one added water molecule (whole or as two hydroxyls) in amorphous Ga-Zn oxide (Ga:Zn = 1:5), at a site beside a void where it rests at charge 0 as two hydroxyls, with O bonded to Zn at 1.94 Å, Zn at 2.01 Å, Zn at 2.36 Å, and O bonded to Zn at 2.12 Å, Zn at 2.13 Å, Zn at 2.14 Å, Fermi level at the conduction band minimum, against water vapour | HSE06 (relaxed in HSE06) (remark: a learned potential made the glass; not checked against measurements, and a related check on crystals missed; without dispersion; one site in one model) | formation energy (charge 0) -1.54 eV